DFT results

orthorhombic YGeSb in Cmcm by DFT-r2SCAN => CIELAB lightness L* 76, a* coordinate in CIELAB color space 1, CIELAB b* 0.00, C* 1
Mg5Sn6 in C2/m by DFT-r2SCAN => Sn-5s N(E_F) per eV per Sn atom 0.066, Sn-5p N(E_F) per eV per Sn atom 0.52
tetragonal RbK2OI in P4/mmm by r²SCAN+rVV10 => formation energy per atom -1.42 eV per atom
tetragonal ScV4Mn5 in P4/mmm by DFT-r2SCAN => Sc 3d electron count per atom (filled states) 2.0, Sc 3d-band center vs. E_F (occupied states) -1.37 eV, V 3d electron count per atom (filled states) 3.9, V 3d-band center vs. E_F (occupied states) -1.78 eV, Mn 3d electron count per atom (filled states) 5.7, Mn 3d-band center vs. E_F (occupied states) -2.51 eV